First-principles data

1. zinc diffusion along the CSL heterointerface of Cu(111) and β-phase Si3N4(0001), 9:1 heterointerface supercell, azimuthal angle 0°, misfit strain of -0.3% and -0.3% accommodated in Si3N4: RPBE (remark: the same calculation in r2SCAN missed its lab check; an idealized interface; may depend on the cell's width) migration energy of the Zn interstitial or interstitialcy along [-101] 1.41 eV, migration energy of the Zn interstitial or interstitialcy along [1-21] 1.41 eV